Calculations on rock-salt RbCl in Fm-3m with r2SCAN+rVV10 yield a mean Rb on-site force constant of 34 N/m and a mean Cl on-site force constant of 31 N/m.
With r2SCAN, we obtain for CdSnF6 in R-3 a mean Cd on-site force constant of 168 N/m, a mean Sn on-site force constant of 566 N/m and a mean F on-site force constant of 132 N/m.
With r2SCAN, we obtain for double perovskite La2MgRhO6 a mean La on-site force constant of 152 N/m, a mean Mg on-site force constant of 179 N/m, a mean Rh on-site force constant of 558 N/m and a mean O on-site force constant of 165 N/m.
Calculations on HgZnTe2 in Pmn21 with r2SCAN+rVV10 yield a mean Hg on-site force constant of 67 N/m, a mean Zn on-site force constant of 82 N/m and a mean Te on-site force constant of 114 N/m.
With r2SCAN, we obtain for La3BeSbS7 in P63 a mean La on-site force constant of 104 N/m, a mean Be on-site force constant of 101 N/m, a mean Sb on-site force constant of 160 N/m and a mean S on-site force constant of 94 N/m.
Calculations on AgMnSnSe4 in Imma with r2SCAN yield a mean Ag on-site force constant of 59 N/m, a mean Mn on-site force constant of 100 N/m, a mean Sn on-site force constant of 121 N/m and a mean Se on-site force constant of 98 N/m.
With r2SCAN, we obtain for LaIr2 in Fd-3m a mean La on-site force constant of 100 N/m and a mean Ir on-site force constant of 147 N/m.
With r2SCAN, we obtain for chromium in Pm-3n a mean Cr on-site force constant of 209 N/m.
Calculations on MgCl2·2H2O in C2/m with r2SCAN+rVV10 yield a mean Mg on-site force constant of 133 N/m, a mean O on-site force constant of 589 N/m, a mean H on-site force constant of 270 N/m and a mean Cl on-site force constant of 66 N/m.
Calculations on ZnCoFe4O8 in F-43m with r2SCAN+U yield a mean Zn on-site force constant of 159 N/m, a mean Co on-site force constant of 186 N/m, a mean Fe on-site force constant of 248 N/m and a mean O on-site force constant of 200 N/m.
Calculations on mercuric sulfate in Pmn21 with r2SCAN yield a mean Hg on-site force constant of 108 N/m, a mean S on-site force constant of 1132 N/m and a mean O on-site force constant of 339 N/m.
Calculations on cobalt digermanide in Cmce with r2SCAN yield a mean Co on-site force constant of 159 N/m and a mean Ge on-site force constant of 135 N/m.
Calculations on KF·2H2O in Pmc21 with r2SCAN+rVV10 yield a mean K on-site force constant of 47 N/m, a mean O on-site force constant of 539 N/m, a mean H on-site force constant of 267 N/m and a mean F on-site force constant of 62 N/m.
With r2SCAN, we obtain for Zn2MnS3 in Cc a mean Zn on-site force constant of 107 N/m, a mean Mn on-site force constant of 118 N/m and a mean S on-site force constant of 147 N/m.
Calculations on Ag2MgGeTe4 in I-42m with r2SCAN+rVV10 yield a mean Ag on-site force constant of 57 N/m, a mean Mg on-site force constant of 68 N/m, a mean Ge on-site force constant of 153 N/m and a mean Te on-site force constant of 108 N/m.
With r2SCAN, we obtain for Cu3Mg2SbO6 in R-3c a mean Cu on-site force constant of 171 N/m, a mean Mg on-site force constant of 173 N/m, a mean Sb on-site force constant of 587 N/m and a mean O on-site force constant of 247 N/m.
With r2SCAN+U, we obtain for BaCo(SeO3)2 in Pnma a mean Ba on-site force constant of 75 N/m, a mean Co on-site force constant of 166 N/m, a mean Se on-site force constant of 565 N/m and a mean O on-site force constant of 218 N/m.
With r2SCAN+rVV10, we obtain for Ca4Sb2Te in I-42d a mean Ca on-site force constant of 62 N/m, a mean Sb on-site force constant of 85 N/m and a mean Te on-site force constant of 65 N/m.
Calculations on NaCo(SO4)F·2H2O in P21/m with r2SCAN+U yield a mean Na on-site force constant of 45 N/m, a mean Co on-site force constant of 209 N/m, a mean H on-site force constant of 269 N/m, a mean S on-site force constant of 1217 N/m, a mean O on-site force constant of 430 N/m and a mean F on-site force constant of 112 N/m.
With r2SCAN, we obtain for Sr6CdHf(BO3)6 in R-3 a mean Sr on-site force constant of 112 N/m, a mean Cd on-site force constant of 127 N/m, a mean Hf on-site force constant of 438 N/m, a mean B on-site force constant of 613 N/m and a mean O on-site force constant of 301 N/m.
With r2SCAN, we obtain for parascandolaite (potassium magnesium fluoride) a mean K on-site force constant of 52 N/m, a mean Mg on-site force constant of 201 N/m and a mean F on-site force constant of 102 N/m.
With r2SCAN, we obtain for Zn3Ga2Se6 in R3 a mean Zn on-site force constant of 100 N/m, a mean Ga on-site force constant of 152 N/m and a mean Se on-site force constant of 134 N/m.
Calculations on CsSb2F7 in C2/c with r2SCAN yield a mean Cs on-site force constant of 31 N/m, a mean Sb on-site force constant of 335 N/m and a mean F on-site force constant of 106 N/m.
Calculations on Cs2V2O6·H2O in Pbcm with r2SCAN yield a mean Cs on-site force constant of 29 N/m, a mean V on-site force constant of 803 N/m, a mean O on-site force constant of 293 N/m and a mean H on-site force constant of 269 N/m.
Calculations on Mn2NbO3(PO4) in Cm with r2SCAN+U yield a mean Mn on-site force constant of 134 N/m, a mean Nb on-site force constant of 683 N/m, a mean P on-site force constant of 959 N/m and a mean O on-site force constant of 286 N/m.
Calculations on Ca3Ge3Mo2O12 in Ia-3d with r2SCAN+U yield a mean Ca on-site force constant of 119 N/m, a mean Ge on-site force constant of 565 N/m, a mean Mo on-site force constant of 388 N/m and a mean O on-site force constant of 237 N/m.
Calculations on monoclinic perovskite bismuth manganite in C2/c with r2SCAN+U yield a mean Bi on-site force constant of 180 N/m, a mean Mn on-site force constant of 290 N/m and a mean O on-site force constant of 149 N/m.
With r2SCAN+rVV10, we obtain for NaErCl4 in P2/c a mean Na on-site force constant of 37 N/m, a mean Er on-site force constant of 177 N/m and a mean Cl on-site force constant of 68 N/m.
With r2SCAN, we obtain for CaZnF4 in I41/a a mean Ca on-site force constant of 146 N/m, a mean Zn on-site force constant of 194 N/m and a mean F on-site force constant of 107 N/m.
With r2SCAN+rVV10, we obtain for PdSnSe3 in C2/m a mean Pd on-site force constant of 164 N/m, a mean Sn on-site force constant of 195 N/m and a mean Se on-site force constant of 130 N/m.
Calculations on CsK2Yb(PO4)2 in P-3m1 with r2SCAN yield a mean Cs on-site force constant of 40 N/m, a mean K on-site force constant of 41 N/m, a mean Yb on-site force constant of 264 N/m, a mean P on-site force constant of 998 N/m and a mean O on-site force constant of 315 N/m.
Calculations on LaMg2NbN4 in Pmn21 with r2SCAN yield a mean La on-site force constant of 187 N/m, a mean Mg on-site force constant of 151 N/m, a mean Nb on-site force constant of 571 N/m and a mean N on-site force constant of 221 N/m.